Formula  Symmetry  Case  Method  Remark  Result
anatase O2Ti  -  vacancy–Al complex (v_O–Al_Ti), charge +2, spin 1/2, about C1 symmetry, nucleus: Ti with 6 O at 1.86 to 2.05 Å, 2.05 Å from the atom with the most spin  PBEsol on HSE06 geometries  the defect's images may have set the spin's place  isotropic ⁴⁷Ti hyperfine coupling a 2.72 MHz; axial ⁴⁷Ti hyperfine coupling b (A∥ = a + 2b) -0.15 MHz; quadrupole coupling eQVzz/h of ⁴⁷Ti 16.0 MHz; net spin on the atom (in its Voronoi cell) -0.025 electrons
4H-SiC  P63mc  interstitial Ti, 4H polytype, charge 0, spin 1, about Cs symmetry, nucleus: Ti with 6 C at 2.13 to 2.36 Å and 6 Si at 2.20 to 2.46 Å, part of the defect and with the most spin  DD-PBE0 on HSE06 geometries  transition-metal guests' couplings missed their lab check; the ground state is unsure; much of the isotropic part may be the PAW potential's error; the orbital term is left out, and may be large  isotropic ⁴⁷Ti hyperfine coupling a 16.2 MHz
monoclinic ZrO2  P21/c  Ti on Zr's site, charge +2, spin 1, about C1 symmetry, nucleus: Ti with 7 O at 1.89 to 2.17 Å, part of the defect, 2.11 Å from the atom with the most spin  r2SCAN on HSE06 geometries  transition-metal guests' couplings missed their lab check; a lower, rearranged state exists; much of the isotropic part may be the PAW potential's error; the orbital term is left out, and may be large; in a test radical the isotropic part was over 25% off the all-electron value  isotropic ⁴⁷Ti hyperfine coupling a 4.93 MHz
antiferrodistortive O3SrTi  -  titanium–oxygen divacancy (v_Ti–v_O), charge -1, spin 1/2, on the O site with 4 Sr and 2 Ti at a mean 2.49 Å, about C1 symmetry, nucleus: Ti with 6 O at 1.84 to 2.03 Å, 2.0 Å from the atom with the most spin  DFT-HSE06  this charge is never the stable one; some of the distortion may be the host's own  isotropic ⁴⁷Ti hyperfine coupling a 3.81 MHz; axial ⁴⁷Ti hyperfine coupling b (A∥ = a + 2b) -0.43 MHz; quadrupole coupling eQVzz/h of ⁴⁷Ti -17.4 MHz; field-gradient asymmetry η 0.81; net spin on the atom (in its Voronoi cell) -0.037 electrons; net s spin on the atom (in its PAW sphere) -0.002 electrons